Within PBEsol+D3(BJ), a 2D sheet of ordered In0.5Ga0.5Se is found to have an electron affinity of 3.97 eV.
A 2D sheet of GaInSSe was studied in HSE06 (remark: doubtful), where its electron affinity equals 3.86 eV.
The (11-20) surface of Li2NbBiO6 (R-3) (10.5 Å film) was studied in LDA, where its electron affinity equals 6.64 eV.
Within rSCAN, BiSb (11-20) (R3m) (11.2 Å thin film) is found to have an electron affinity of 4.39 eV.
The (001) surface of NaO3Cl (P21/m) (18.7 Å film) was studied in PBE, where its electron affinity equals 1.67 eV.
Within MS2, HLi4P (0 0 1) (I4_1/a) (6.0 Å thin film) is found to have an electron affinity of 1.56 eV.
AsKNa2O4 (1 0 0) (I-42m) (11.5 Å thin film) was studied in r2SCAN+D3(BJ)-ATM, where its electron affinity equals 2.61 eV.
Within LAK, rock-salt NSc (0 0 1) (20.3 Å thin film) is found to have an electron affinity of 3.39 eV.
ordered Si0.5Sn0.5 (1 0 0) (Ama2) (4.2-Å-thick slab passivated with hydrogen) was studied in PBEsol, where its electron affinity equals 3.16 eV.
Within LDA, a 2D sheet of GaS (R-3m) (2-layer-thick film) is found to have an electron affinity of 4.25 eV.
Mg2O3Zn (0 1 0) (Immm) (4.3 Å thin film) was studied in PBE0@PBE, where its electron affinity equals 2.19 eV.
Within WC, the (11-20) surface of w-BN (P63mc) (3.8 Å film) is found to have an electron affinity of 4.13 eV. When BN (cubic, F-43m) is measured, the electron affinity is -0.3 eV.
Within PBEsol, wurtzite AlP (10-10) (P6_3mc) (13.5 Å thin film) is found to have an electron affinity of 3.95 eV.
Pb2Se3Sn (11-20) (P-3m1) (8.6 Å thin film) was studied in PBEsol, where its electron affinity equals 3.76 eV.
A 2D sheet of BP (P6_3/mmc) (5-layer-thick film) was studied in rev-vdW-DF2, where its electron affinity equals 5.30 eV.
Within PBEsol, alpha-AlLiO2 (11-20) (7.1 Å thin film) is found to have an electron affinity of 2.47 eV.
ordered Mg0.5Zn0.5O (11-20) (R-3m) (7.5 Å thin film) was studied in PBEsol, where its electron affinity equals 3.82 eV.
Within PBE, AlAs2In2Sb (11-20) (P3m1) (6.6 Å thin film) is found to have an electron affinity of 4.49 eV.
Within WC, the (0 0 1) surface of galena (PbS) (6.0 Å thin film) is found to have an electron affinity of 2.86 eV. As measured, PbS (Fm-3m) has an electron affinity of 4.6 eV (300 K).
Within HSE03, the (10-10) surface of wurtzite InP (P63mc) (14.5 Å film) is found to have an electron affinity of 4.02 eV. Measurements on InP (F-43m) find an electron affinity of 4.4 eV (300 K).
Within PBE, InScSe3 (11-20) (P6_3/mmc) (6.5 Å thin film) is found to have an electron affinity of 4.43 eV.
rock-salt AsLa (0 0 1) (6.2 Å thin film) was studied in PBE, where its electron affinity equals 3.56 eV.
A 2D sheet of S4SnTi was studied in PBE, where its electron affinity equals 6.35 eV.
Within PBE+D3, AlAsPTl (11-20) (P3m1) (10.3 Å thin film) is found to have an electron affinity of 4.33 eV.
A (110)-oriented film of As2CdGe (film thickness ~8 Å, plane indexed on the ordered lattice, Bi replacing the outermost As atoms) was studied in r2SCAN, where its electron affinity equals 4.05 eV.
Within PBEsol, NaCl-type BrLi (0 0 1) (8.3 Å thin film) is found to have an electron affinity of 1.69 eV.
A 2D sheet of SeTeW (C2/m) (2-layer-thick film) was studied in LDA, where its electron affinity equals 3.94 eV.
monoclinic ClKO3 (0 1 0) (P2_1/m) (8.4 Å thin film) was studied in r2SCAN, where its electron affinity equals 1.21 eV.
zinc-blende HgSe (1 1 0) (F-43m) (4.3 Å thin film) was studied in LDA, where its electron affinity equals 4.30 eV.
Within PBE, BiIn2P (11-20) (R3m) (8.8 Å thin film) is found to have an electron affinity of 3.74 eV.
Within PBE+D3, wurtzite AlN (11-20) (4.7 Å thin film) is found to have an electron affinity of 3.26 eV. Experimentally, AlN (P63mc) has an electron affinity of 1.9 eV.
ordered CdS0.5Se0.5 (11-20) (R3m) (8.4 Å thin film) was studied in rev-vdW-DF2, where its electron affinity equals 4.46 eV.